Simulation summary

Sr3WO6 (R-3); r2SCAN shifted to the HSE06 gap; refractive index at 589 nm (across c) 1.98; refractive index at 589 nm (along c) 1.95
CaTiV(PO4)3 (Cc); r2SCAN+U shifted to the HSE06 gap; refractive index at 589 nm (along b) 1.80; refractive index at 589 nm (along a) 1.82; refractive index at 589 nm (perpendicular to the ab plane) 1.90
Bi3ScS6 (R-3); r2SCAN+rVV10 shifted to the HSE06 gap; refractive index at 589 nm (across c) 3.60; refractive index at 589 nm (along c) 3.34
PbMgMn2Cl8 (P2/m); r2SCAN+U+rVV10 shifted to the HSE06 gap; refractive index at 589 nm (at 34° from a) 1.91; refractive index at 589 nm (at 33° from c) 1.93; refractive index at 589 nm (along b) 1.96
RbTlS2 (I4/mcm); r2SCAN+rVV10 shifted to the HSE06 gap; refractive index at 589 nm (across c) 2.52; refractive index at 589 nm (along c) 2.79
KNaFeCl4 (P21); r2SCAN+U+rVV10 shifted to the HSE06 gap; refractive index at 589 nm (at 3° from c) 1.67; refractive index at 589 nm (along b) 1.68; refractive index at 589 nm (nearly perpendicular to the bc plane) 1.69
NdNpO4 (R-3m); r2SCAN shifted to the HSE06 gap; refractive index at 589 nm (across c) 2.41; refractive index at 589 nm (along c) 2.34
Hf3O3N2 (Cm); r2SCAN shifted to the HSE06 gap; refractive index at 589 nm (at 6° from a) 2.17; refractive index at 589 nm (nearly perpendicular to the ab plane) 2.24; refractive index at 589 nm (along b) 2.34
MgNiCo5O12 (P1); r2SCAN+U+rVV10 shifted to the HSE06 gap; refractive index at 589 nm (perpendicular to the ab plane) 2.51; refractive index at 589 nm (along b) 3.23; refractive index at 589 nm (nearly perpendicular to the bc plane) 3.24
Na2Cr2O7·2H2O (P21); r2SCAN shifted to the HSE06 gap; refractive index at 589 nm (nearly perpendicular to the ab plane) 1.85; refractive index at 589 nm (at 3° from a) 1.89; refractive index at 589 nm (along b) 1.94 [experimental value: refractive index 1.6994 (monoclinic, single value)]
LaAgI4 (C2/m); r2SCAN+rVV10 shifted to the HSE06 gap; refractive index at 589 nm (at 5° from a) 2.23; refractive index at 589 nm (along b) 2.29; refractive index at 589 nm (nearly perpendicular to the ab plane) 2.32
GaAs3O9 (Cc); r2SCAN shifted to the HSE06 gap; refractive index at 589 nm (along b) 1.75; refractive index at 589 nm (at 56° from c) 1.78; refractive index at 589 nm (at 19° from a) 1.79